Calculations on α-Ta2C with r2SCAN yield a lowest zone-center optical phonon frequency (negative if imaginary) of 123.8 1/cm.